First-principles data

Crystal & Symmetry & Case & Functional & Remark & Result & lab value \\
\hline
(11-20) Sn$_2$AsTe surface & R-3m, #166 & 8.4 Å slab & DFT (r2SCAN) & - & E$_{vac}$ − E$_F$ 4.74 eV & - \\
Li$_3$BrI$_2$ & Imm2, #44 & - & optB86b-vdW & - & effective mass of electrons 0.37 m₀ & - \\
Sc$_2$GaSn$_3$ & - & (001) slab, ~8 Å thick, indexed on the ordered crystal's axes, outermost Sn replaced by Ge & DFT (PBEsol) & - & calculated bandgap 0.00 eV & - \\
CuAsO$_2$ & - & neutral v$_{\mathrm{Cu}}$ center in a sheet, 32-atom supercell & DFT (r2SCAN) & - & thickness between the outermost atoms 1.589 Å; average outward displacement of the defect's nearest neighbors -0.007 Å; maximum change in position of a host atom 0.235 Å & - \\
(010) ordered Cd$_{0.8}$Hg$_{0.2}$S$_{0.6}$Te$_{0.4}$ surface & Cm, #8 & 6.5 Å slab & DFT (PBEsol) & - & specific surface energy 0.33 J m-2 & - \\
(100) Fe$_2$PtNi surface & I-4m2, #119 & 7.3 Å slab & DFT (PBEsol) & - & specific surface energy 2.56 J m-2 & - \\
Sc2Se & P-3m1 & neutral Sc interstitial, 27-atom cell & DFT (r2SCAN) & doubtful: a label or description may not fit the structure that was computed & N(E) within ~0.4 eV of E$_F$ 0.928 states/eV per atom & - \\
HfRuPdGa & I-4m2 & - & DFT (r2SCAN) & - & N(E) within ~0.4 eV of E$_F$ 0.289 states/eV per atom & - \\
(10-10) TaReSi surface & P-62m, #189 & 17.8 Å slab & PET-OMat-S (machine-learned potential) & - & specific surface energy 2.49 J m-2 & - \\
chalcopyrite CdSnP$_2$ & I-42d, #122 & - & DFT (r2SCAN) & - & cell parameter a 5.937 Å; lattice constant c 11.59 Å & a = 5.9 Å \\
ordered AgCl$_{0.5}$Br$_{0.5}$ & Fmm2, #42 & - & HSEsol & - & calculated bandgap 2.58 eV & - \\
(101) Cs$_2$PoCl$_2$Br$_4$ surface & I4/mmm, #139 & 18.8 Å slab & r2SCAN+SOC & - & electron affinity (EA) 4.25 eV & - \\
(100) B$_5$P$_2$AsSb$_2$ surface & C2, #5 & 7.7 Å slab & PET-MAD-S 1.6 (machine-learned potential) & - & specific surface energy 1.90 J m-2 & - \\
(100) CaCo$_2$P$_2$ surface & P4/nmm, #129 & 15.4 Å slab & SevenNet-l3i5 (machine-learned potential) & - & specific surface energy 1.09 J m-2 & - \\
RhAg$_8$ & I4/mmm, #139 & neutral v$_{\mathrm{Ag}}$ center (next to 10 Ag and 2 Rh), Rh-rich environment, 27 atoms per supercell & PET-OMat-S (machine-learned potential) & - & E$_{form}$ 1.08 eV & - \\
ZrSi$_3$O$_8$ & Cmmm, #65 & neutral v$_{\mathrm{Si}}$ center (site 2 of 2), 24-atom supercell & PBEsol+SOC & doubtful: the moment doesn't fit the electron count, so bands are partly filled on this k-mesh & total spin moment per cell 1.892 μ_B; maximum local spin moment 0.564 μ_B; maximum absolute site-resolved orbital moment m$_{orb}$ 0.006 μ_B & - \\
Ca$_2$Rh$_3$As & R-3m, #166 & neutral v$_{\mathrm{As}}$ center, 24-atom host supercell, chemical potentials taken from the elemental phases & r2SCAN+D3(BJ)-ATM & - & E$_{form}$ 4.15 eV & - \\
TiMo$_{11}$ & Cmmm, #65 & - & DFT (PBEsol) & - & N(E) within ~0.4 eV of E$_F$ 0.575 states/eV per atom; shear modulus (VRH average) 118.5 GPa; E$_{VRH}$ 309.3 GPa; Poisson's ratio (Voigt–Reuss–Hill average) 0.306; longitudinal wave velocity of the polycrystalline aggregate 6.512 km s⁻¹; S-wave velocity of the polycrystalline material 3.445 km s⁻¹ & - \\
ilmenite-type MgSiO$_3$ & - & - & hybrid DFT (HSE06) & - & calculated largest gap near E$_F$ 8.186 eV; calculated gap between the highest occupied and lowest unoccupied levels 8.186 eV & MgSiO3 (enstatite, Pbca): band gap = 8.8 eV (300 K, normal-incidence specular reflectance) \\
(11-20) GaAl$_2$BP$_4$ surface & P3m1, #156 & 3.7 Å slab & SevenNet-l3i5 (machine-learned potential) & - & specific surface energy 0.41 J m-2 & - \\
(100) ordered NaIn$_{0.5}$Ga$_{0.5}$Se$_2$ surface & I-4, #82 & 6.7 Å slab & HSEsol & - & ionization potential 5.93 eV & - \\
Fe2Si & P-3m1 & (11-20) surface, 3.9 Å film & PBEsol+SOC & - & calculated bandgap 0.00 eV & - \\
MgCd$_3$Zn$_2$S$_6$ & - & (10-10) slab, film thickness ca. 12 Å, Miller–Bravais indices {11-20} in the hexagonal parent, Te substitution at the outermost S positions & WC & - & ionization potential 5.92 eV & - \\
HfZrTi4N6 & P3m1 & neutral Ti vacancy (site 3 of 4), 48-atom cell & DFT (r2SCAN) & - & average outward displacement of the defect's nearest neighbors 0.095 Å; maximum change in position of a host atom 0.098 Å & - \\